First-principles data

At the r2SCAN+rVV10 level, a free-standing (210) film of 8 cation layers cut from antipolar orthorhombic (Pbca) ZrO2 (indexed on a 10.1 × 5.3 × 5.1 Å cell, bare) (remark: not checked against measurements) shows a surface stress along the cell's 5.08 Å edge (positive if tensile) of -2.64 N/m, a surface stress perpendicular to the cell's 5.08 Å edge (positive if tensile) of 0.61 N/m and a magnitude of the shear surface stress along the cell's 5.08 Å edge of 0.00 N/m.